DFT results

optB88-vdW//rev-vdW-DF2 run on CH₃NCH₂ on Si-terminated HfSi(210) (b < c < a setting) (remark: the same calculation in rev-vdW-DF2 missed its lab check on binding energies) finished: ΔG_ads (harmonic approximation, 200 °C, 10 Pa) = -0.29 eV, ΔG_ads (harmonic approximation, 300 °C, 10 Pa) = -0.01 eV, ΔG_ads (harmonic approximation, 400 °C, 10 Pa) = 0.26 eV
scalar-relativistic r2SCAN run on single gas-phase pair of neutral H and F atoms, pair potential normalized to the Coulomb repulsion of the bare nuclei, lowest electronic state obtained (remark: not checked against measurements) finished: interatomic screening function at 0.6 Å separation = 0.00761, interatomic screening function at 0.7 Å separation = -0.0181, interatomic screening function at 0.8 Å separation = -0.0333
rev-vdW-DF2 run on cyclo[C(CHCH2)CHCHCHCHCH] adsorbed on Mo(321) (remark: this method missed its lab check on binding energies) finished: ΔG_ads (harmonic approximation, 200 °C, 10 Pa) = -2.51 eV, ΔG_ads (harmonic approximation, 300 °C, 10 Pa) = -2.19 eV, ΔG_ads (harmonic approximation, 400 °C, 10 Pa) = -1.87 eV
ωB97M-V//r2SCAN+rVV10 run on a-SiO₂ with an OH site density of 4.1 sites/nm², reaction O-H* + Ru(tmm)(CO)3 → O-Ru(CO)3(tmm·H)* (Ru(tmm)(CO)3 = tricarbonyl(trimethylenemethane)ruthenium) at a full inhibitor layer of butyltrihydroxysilane (bound by Si(nBu)(OH)3 + H* → SiC4H11O2* + H2O; 2.8 per nm²), less one molecule per cell,, 1.45 nm² supercell (remark: not checked against measurements; one patch of a glass that a learned potential made; the slab has a lower form) finished: ΔE‡ relative to the separated reactants = 0.27 eV, surface reaction barrier starting from the adsorbed state = 0.98 eV, change in transition-state energy due to the inhibitor (inhibited − uninhibited, most favorable site on each) = 0.14 eV, energy of the adsorbed products relative to the separated reactants = -0.83 eV